According to PBEsol, MgZnCdSe3 in P21 has a density ρ of 4.777 g/cm3, a mean NN distance of 2.494 Å, an a-axis length of 7.208 Å, a cell length b of 6.779 Å, a lattice parameter c of 7.211 Å and a lattice angle β of the conventional cell of 120.0 deg.
At the r2SCAN level, Ba3PdO4 in I4/mmm shows a density ρ of 6.666 g/cm3, a mean NN distance of 2.305 Å, an a-axis length of 6.393 Å, a lattice parameter c of 7.100 Å and a mean bond length between the Pd site and its 4 nearest neighbours of 2.038 Å.
At the r2SCAN level, Ti2MoZn in Fm-3m shows a density ρ of 6.895 g/cm3, a mean NN distance of 2.719 Å, an a-axis length of 6.280 Å and a mean bond length between the Mo site and its 12 nearest neighbours of 2.859 Å.
At the r²SCAN+rVV10 level, ZrMoSe2Te2 in P2/m shows a density ρ of 6.459 g/cm3, a mean NN distance of 2.681 Å, an a-axis length of 6.395 Å, a cell length b of 3.677 Å, a lattice parameter c of 6.574 Å and a lattice angle β of the conventional cell of 93.30 deg.
According to r2SCAN, cadmium tin nitride in I-42d has a density ρ of 6.897 g/cm3, a mean NN distance of 2.119 Å, an a-axis length of 5.080 Å, a lattice parameter c of 9.672 Å and a mean bond length between the Sn site and its 4 nearest neighbours of 2.068 Å.
According to r2SCAN, Ba2Ag5BiSe2S4 in C2/m has a density ρ of 6.322 g/cm3, a mean NN distance of 2.697 Å, an a-axis length of 13.99 Å, a cell length b of 4.298 Å, a lattice parameter c of 11.49 Å and a lattice angle β of the conventional cell of 95.35 deg.
According to PBEsol, scheelite-type erbium vanadate has a density ρ of 6.822 g/cm3, a mean NN distance of 1.825 Å, an a-axis length of 4.992 Å, a lattice parameter c of 11.02 Å and a mean bond length between the Er site and its 8 nearest neighbours of 2.334 Å. As measured, it has a = 5.003, c = 11.143 Å (scheelite, high-pressure form).
According to HSE06, BaPb3O4 in I4mm has a density ρ of 7.530 g/cm3, a mean NN distance of 2.325 Å, an a-axis length of 5.811 Å, a lattice parameter c of 10.75 Å and a mean bond length between the Ba site and its 4 nearest neighbours of 2.530 Å.